compound	symmetry	case	method	remark	result	experimental value
ThNCl	P4/nmm	(101) surface, 10.5 Å film	r²SCAN	-	ionization energy 4.88 eV	-
ferric oxide (Fe2O3)	R-3c	(10-11) face, 7.8-Å-thick slab	BEEF-vdW	doubtful: it includes the strain energy of another functional's geometry	surface energy σ 1.32 J/m²	Fe2O3 (haematite, R-3c): mean surface energy = 1.357 J/m² (surface free energy in vacuo)
Cu2HgSnTe4	I-42m	Bi substituting for Sn, 1 in 4	GGA-PBEsol	-	average of the 4 shortest interatomic distances from the doping site 2.961 Å; atomic volume change ΔΩ/Ω0 0.928 %	-
PtAl3 (100)	Pnma	6.8-Å-thick slab	AM05	-	D(E) averaged from about 0.2 eV below to about 0.2 eV above EF 0.191 states/eV per atom	-
ZrRuIn	Cmcm	(010) surface, 11.8 Å film	HSE	-	D(E) averaged from about 0.2 eV below to about 0.2 eV above EF 0.682 states/eV per atom	-
lutetium pyrogermanate (Lu2Ge2O7)	C2/m	neutral O vacancy (site 2 of 3), 33-atom supercell, referenced to the pure elements	MACE-MPA-0+D3(BJ) (machine-learned potential)	-	ΔEf 4.57 eV	-
RhCo3Ni2Al6 (001)	C2/m	12.2-Å-thick slab	HSE	doubtful	E_vac − EF 4.80 eV	-
GaAl2P3 (110)	C222_1	10.4-Å-thick slab	HSE	-	ionization energy 5.99 eV	-
Ru3Pd4	C2/m	-	r2SCAN+SOC	-	computed Eg 0.00 eV	-
Mg2NiBr6	C2/m	sheet, 1 layer	r2SCAN+rVV10	-	ionization energy 7.03 eV	-
manganese mononitride (MnN)	I4/m	-	r²SCAN	-	E_f -0.13 eV atom⁻¹	-
ordered AgAlS1.5Te0.5	C2	-	r²SCAN	-	bulk elastic modulus 60 GPa	-
ordered InAs0.4Sb0.6 (010)	Cm	4.5-Å-thick slab	HSE	-	computed minimum direct band gap 2.022 eV	bulk InAs0.4Sb0.6 (alloy, F-43m): optical gap = 0.1 eV (298 K, approximate composition of gap minimum; may be raised by Moss-Burstein shift, optical absorption)
Ca3Ga4Al2 (010)	C2/m	6.6-Å-thick slab	HSE	-	D(E) averaged from about 0.2 eV below to about 0.2 eV above EF 0.357 states/eV per atom	-
Mg13Mn (010)	C2/m	8.7-Å-thick slab	r²SCAN	not the ground state	surface energy σ 0.82 J/m²	-
CoAl2	Fm-3m	-	GGA-PBEsol	-	volume 14.7 Å³/atom	-
Ti10Sn7 (10-10)	P-31m	14.1-Å-thick slab	HISS	doubtful: it includes the strain energy of another functional's geometry	surface energy σ 1.69 J/m²	-
Ga7P6As	R3	Cd atom occupying a Ga lattice site (site 3 of 3), 1-in-14 replacement	HSE	-	computed maximum gap around the Fermi energy 2.114 eV; computed E_gap (HOMO-LUMO) 0.000 eV	-
MgPd4Zn2Ga	P4/mmm	neutral Ga vacancy, 32-site supercell	vdW-DF-cx	-	D(E) averaged from about 0.4 eV below to about 0.4 eV above EF 0.263 states/eV per atom	-
MgCd5La8Ge2	I4/mmm	-	SG4	-	volume 28.0 Å³/atom	-
Nb2PtAl3	P63/mmc	(10-10) surface, 13.5 Å film	r2SCAN+SOC	-	E_vac − EF 3.98 eV	-
CsRbPdSe2	Imm2	neutral Rb vacancy, 35-site supercell	HSE	doubtful: the run may have ended in a false, metastable or unconverged electronic or spin state	computed E_gap (HOMO-LUMO) 0.000 eV	-
FeIr3	Pm-3m	Sb atom occupying a Fe lattice site, 1-in-8 replacement	PBEsol+DMFT	-	largest persistent d-electron local moment in the paramagnet 1.688 μB; largest instantaneous d-shell moment m_inst 2.361 μB	-
CuSn4 (100)	P4/nbm	6.3-Å-thick slab	HSEsol+SOC	doubtful	D(E) averaged from about 0.2 eV below to about 0.2 eV above EF 0.274 states/eV per atom	-